First-principles data

Task: estimate the DFT-r2SCAN result for the (11-20) rhombohedral AlCu2PtSc4 surface in R-3m (film thickness 4.6 Å).
Answer: specific surface energy 1.35 J m-2

Task: estimate the r2SCAN+D3(BJ) result for a Br substitutional on Se (BrSe) (site 4 of 4) in trigonal ordered In0.5Ga0.5Se in P3m1 (sublattice concentration 1/16) (remark: doubtful: the moment doesn't fit the electron count, so bands are partly filled on this k-mesh).
Answer: net spin magnetic moment per cell 0.600 μB and largest on-site spin moment 0.050 μB

Q: What does HSE12s give for the (110) cubic KNa2P surface in Fm-3m (film thickness 5.1 Å)?
A: The ionization potential (IP) is 2.38 eV.

Task: estimate the DFT-HSE06 result for tetragonal As2SeSiY4 in I-4m2 (remark: doubtful: it includes the strain energy of another functional's geometry).
Answer: E_form -1.66 eV per atom

Task: estimate the DFT (LDA) result for a Mg substitutional on Sr (MgSr) (4-fold site) in orthorhombic strontium hafnium oxide in Cmcm (sublattice concentration 1/8) (remark: doubtful: it includes the strain energy of another functional's geometry).
Answer: energy of substitution 2.00 eV

Task: estimate the DFT-r2SCAN result for the (110) surface of Ti2CrAg in P4/mmm (4.3 Å film).
Answer: specific surface energy 1.93 J m-2

Q: What does B3LYP give for a Cr substitutional on Al (CrAl) in tetragonal magnesium aluminium oxide in I41/amd (sublattice concentration 1/8)?
A: The computed width of the largest electronic gap close to EF is 5.620 eV, the computed HOMO-LUMO gap is 5.620 eV, the net spin magnetic moment per cell is 3 μB and the largest on-site spin moment is 2.850 μB.

Q: What does DFT-HSE06 give for Cd substituting for Fe in CaFeSbO5 in C2/c (1 in 4)?
A: The energy of substitution is 4.33 eV.

Q: What does r2SCAN+rVV10 give for the (110) tetragonal AgCoCu4 surface in P4mm (film thickness 3.7 Å) (remark: doubtful)?
A: The work function is 4.68 eV.

Q: What does r2SCAN0 give for triclinic ordered W0.25Mo0.75S0.75Se1.25 in P1?
A: The computed width of the largest electronic gap close to EF is 2.297 eV and the computed HOMO-LUMO gap is 2.297 eV.

Task: estimate the BEEF-vdW result for a free-standing 2D crystal of Hf2SSe5Ta.
Answer: work function 5.10 eV

Q: What does DFT-PBEsol give for the (001) orthorhombic Fe3N2 surface in Pnma (film thickness 22.0 Å)?
A: The density of electronic states g(E) within roughly 0.2 eV on either side of the Fermi level is 0.799 states/eV per atom, the near-EF spin polarization is -27.50 % and the largest on-site spin moment is 2.050 μB.

Task: estimate the DFT-PBEsol result for a neutral vacant Al site (VAl) (14-fold site) in rhombohedral Al4IrNiRu2 in R-3m (32 atoms per supercell, pure elements as reference).
Answer: formation enthalpy 3.98 eV

Task: estimate the DFT-r2SCAN result for trigonal Ca2LaSe3 in P-3m1.
Answer: density of electronic states g(E) within roughly 0.4 eV on either side of the Fermi level 0.291 states/eV per atom

Q: What does DFT-PBEsol give for a neutral vacant Fe site (VFe) in hexagonal Fe3RhZr2 in P63/mmc (cell size N_atoms = 36) (remark: doubtful)?
A: The density of electronic states g(E) within roughly 0.4 eV on either side of the Fermi level is 1.019 states/eV per atom, the near-EF spin polarization is 0.47 %, the net spin magnetic moment per cell is 2.978 μB and the largest on-site spin moment is 1.630 μB.

Q: What does DFT-PBEsol give for a neutral vacant Sn site (VSn) in tetragonal HfNi6Sn in P4/mmm (32 atoms per supercell, pure elements as reference)?
A: The formation enthalpy is 3.39 eV.

Task: estimate the PBEsol+DMFT result for the (100) surface of CrCo3 in I4/mmm (3.5 Å film).
Answer: max. long-lived d moment (PM state) 4.415 μB and max. instantaneous d moment 4.492 μB

Q: What does N12 give for In substituting for Mg in Mg2Ga5 in I4/mmm (1 in 12)?
A: The density of electronic states g(E) within roughly 0.4 eV on either side of the Fermi level is 0.291 states/eV per atom.

Task: estimate the HISS result for tetragonal FeLaSi3 in I4mm.
Answer: density of electronic states g(E) within roughly 0.2 eV on either side of the Fermi level 0.309 states/eV per atom

Task: estimate the PBEsol+D3(BJ) result for a neutral native Br interstitial (Br_{i}) in tetragonal BrClSr in P4/nmm (24 atoms per supercell, pure elements as reference) (remark: doubtful: it includes the strain energy of another functional's geometry).
Answer: formation enthalpy 0.81 eV

Q: What does DFT-HSE06 give for a neutral vacant O site (VO) (next to 1 O) in rhombohedral Ag6O8Te in R-3 (cell size N_atoms = 30)?
A: The density of electronic states g(E) within roughly 0.4 eV on either side of the Fermi level is 0.331 states/eV per atom.

Task: estimate the DFT-r2SCAN result for rhombohedral C3NY8 in R-3m.
Answer: mean atomic volume 22.5 Å3/atom

Q: What does N12 give for the (110) cubic GaSc2Zn surface in Fm-3m (film thickness 11.7 Å)?
A: The density of electronic states g(E) within roughly 0.2 eV on either side of the Fermi level is 0.996 states/eV per atom.

Q: What does DFT-PBEsol give for an Al substitutional on Ni (AlNi) in hexagonal trinickel nitride (sublattice concentration 1/18)?
A: The energy of substitution is -0.71 eV.

Task: estimate the DFT-PBEsol result for an Y substitutional on Tb (YTb) in cubic Laves phase terbium dialuminide (Y doping level: 12.5%).
Answer: density of electronic states g(E) within roughly 0.4 eV on either side of the Fermi level 2.200 states/eV per atom, near-EF spin polarization -76.29 %, net spin magnetic moment per cell 43.68 μB and largest on-site spin moment 6.047 μB

Task: estimate the DFT-PBEsol result for hexagonal Cu3Sn in P63/mmc.
Answer: density of electronic states g(E) within roughly 0.2 eV on either side of the Fermi level 0.258 states/eV per atom

Q: What does DFT-PBEsol give for a neutral vacant Ir site (VIr) in rhombohedral Ga2Ir2Ta2Zr in R-3m (cell size N_atoms = 28)?
A: The density of electronic states g(E) within roughly 0.4 eV on either side of the Fermi level is 0.562 states/eV per atom.

Q: What does PBEsol+DMFT give for tetragonal Al5PtTi in P4/mmm?
A: The max. long-lived d moment (PM state) is 0.231 μB, the max. instantaneous d moment is 1.668 μB and the quasi-particle mass in units of the bare band mass is 1.135.

Q: What does DFT-r2SCAN give for Sb substituting for Ge (site 1 of 11) in SnGe11 in Pm (1 in 44)?
A: The unit-cell edge length a is 7.096 Å, the lattice parameter b is 4.092 Å, the unit cell dimension c is 10.02 Å, the average of the 4 shortest interatomic distances from the doping site is 2.668 Å and the change in average atomic volume is 1.706 %.

Task: estimate the DFT-PBEsol result for the (11-20) trigonal GaO3Si surface in P-31m (film thickness 9.4 Å).
Answer: computed VBM–CBM gap 3.27 eV

Task: estimate the DFT-HSE06 result for P substituting for Ge (site 5 of 5) in Sn6CGe5 in P1 (1 in 10).
Answer: energy of substitution 0.04 eV

Q: What does HISS give for tetragonal AgPd9Pt2 in P4/mmm?
A: The density of electronic states g(E) within roughly 0.4 eV on either side of the Fermi level is 0.878 states/eV per atom.